Computed values

crystal & case & theory & remark & binding energy E$_{b}$ of the carbon 1s level with respect to the vacuum level of the surface without adsorbates (calibrated to one measured line) [eV] \\
\hline
hydroxyl-covered m-HfO$_{2}$(-111) with terminal OH at 2.3/nm², bridging OH at 2.3/nm² and H$_{2}$O at 2.3/nm² & C atom (in C12H33HfN4; bonded to 2 H, N and C; one of 4 alike) of reacted Hf(NEtMe)4 (turned into C12H33HfN4 (with H from the slab, on Hf and O)), θ = 0.76 nm⁻² & HSE06 ΔSCF on r2SCAN+rVV10 geometries & its lab check passed, but had no case like this; other products may be lower & 290.52 \\
hydroxylated α-cristobalite SiO$_{2}$(101) (single silanols, 4.9 OH/nm²) & C atom (in a molecule with no bond to the surface; bonded to 3 H and C; C-C 1.51 Å; one of 3 alike) of intact adsorbed Zr(NEtMe)4, θ = 0.61 nm⁻² & r2SCAN ΔSCF on r2SCAN+rVV10 geometries & its lab check passed, but had no case like this; at best metastable, as a reacted form is lower & 289.90 \\
amorphous Al$_{2}$O$_{3}$ with 7.2 OH groups/nm² & C atom (bonded to H and 2 C) of intact adsorbed 2,2,6,6-tetramethyl-3,5-heptanedione (enol), θ = 0.45 nm⁻² & HSE06 ΔSCF on r2SCAN+rVV10 geometries & its lab check passed, but had no case like this; one small patch, and a learned potential made the glass; the surface is metastable, as it has a lower form & 290.09 \\
hydroxylated m-ZrO$_{2}$(-111) at a bridging OH coverage of 4.5 nm⁻² & C atom (bonded to 3 C and Hf; one of 2 alike) of intact adsorbed Hf(MeCp)2Me(OMe), θ = 0.75 nm⁻² & PBEsol ΔSCF on r2SCAN+rVV10 geometries & its lab check passed, but had no case like this & 289.46 \\
Si(100)-2×1 surface saturated with H–Si–Si–NH$_{2}$ dimers, all oriented the same way within a row & C atom (bonded to H, O and 2 C) of intact adsorbed AlMe2(OiPr), θ = 0.85 nm⁻² & PBEsol ΔSCF on r2SCAN+rVV10 geometries & its lab check passed, but had no case like this & 290.09 \\